{"formula": "gas-phase dissociative ionization e⁻ + InMe(NHMe) → In(NHMe)⁺ + CH3 + 2 e⁻", "xc": "CCSD(T)//ωB97X-D3(BJ)", "remark": "not checked against measurements", "thermodynamic threshold (T = 0 K) [eV]": 8.09}
{"formula": "gas-phase dissociative ionization e⁻ + P(vinyl) → P⁺ + C2H3 + 2 e⁻", "xc": "r2SCAN-D4//ωB97X-D3(BJ)", "remark": "not checked against measurements", "thermodynamic threshold (T = 0 K) [eV]": 14.09}
{"formula": "gas-phase ion-pair formation e⁻ + SnEtCl2 → SnCl2⁻ + C2H5⁺ + e⁻", "xc": "ωB97M-V//ωB97X-D3(BJ)", "remark": "not checked against measurements", "thermodynamic threshold (T = 0 K) [eV]": 7.26}
{"formula": "the gas-phase dissociative ionization e⁻ + MoH(CO)2 → Mo(CO)2⁺ + H + 2 e⁻", "xc": "PBE0-D3(BJ)//ωB97X-D3(BJ)", "remark": "not checked against measurements", "thermodynamic threshold (T = 0 K) [eV]": 9.77}
{"formula": "polar dissociation of an isolated Ni(C2H4)(CO)2 molecule to Ni(C2H4)(CO)⁻ and CO⁺ by electron impact", "xc": "PBE0-D3(BJ)//ωB97X-D3(BJ)", "remark": "not checked against measurements; the double hybrid and the other functionals disagree", "thermodynamic threshold (T = 0 K) [eV]": 15.16}
{"formula": "the gas-phase ion-pair formation e⁻ + C4H2 → CHCC⁺ + CH⁻ + e⁻", "case": "parent molecule: butadiyne", "xc": "ωB97M-V//ωB97X-D3(BJ)", "remark": "not checked against measurements", "thermodynamic threshold (T = 0 K) [eV]": 16.58}
{"formula": "the gas-phase dissociative ionization e⁻ + SiH2(OEt)2 → SiH(OEt)2 + H⁺ + 2 e⁻", "xc": "r2SCAN-D4//ωB97X-D3(BJ)", "remark": "not checked against measurements", "thermodynamic threshold (T = 0 K) [eV]": 17.42}
{"formula": "ionizing collision of an electron with a free WH2Cl4 molecule producing WH2Cl3 + Cl⁺ + 2e", "xc": "PBE0-D3(BJ)//ωB97X-D3(BJ)", "remark": "not checked against measurements; a structure keeps a stray imaginary mode", "thermodynamic threshold (T = 0 K) [eV]": 15.70}
{"formula": "the gas-phase dissociative electron attachment e⁻ + WH5 → WH4⁻ + H", "xc": "B2GP-PLYP-D3(BJ)//ωB97X-D3(BJ)", "remark": "not checked against measurements", "thermodynamic threshold (T = 0 K) [eV]": 1.41}
{"formula": "the gas-phase ion-pair formation e⁻ + Htriaz → (CH3)2CHNNNH⁻ + iPr⁺ + e⁻", "case": "parent molecule: 1,3-diisopropyltriazene", "xc": "PBE0-D3(BJ)//ωB97X-D3(BJ)", "remark": "not checked against measurements", "thermodynamic threshold (T = 0 K) [eV]": 8.73}
{"formula": "gas-phase dissociative electron attachment e⁻ + B(OEt)2 → B(OEt) + OEt⁻", "xc": "r2SCAN-D4//ωB97X-D3(BJ)", "remark": "not checked against measurements", "thermodynamic threshold (T = 0 K) [eV]": 2.23}
{"formula": "the gas-phase dissociative ionization e⁻ + Hf(OEt)4 → Hf(OEt)3 + OEt⁺ (rearranged) + 2 e⁻", "xc": "B2GP-PLYP-D3(BJ)//ωB97X-D3(BJ)", "remark": "not checked against measurements", "thermodynamic threshold (T = 0 K) [eV]": 11.45}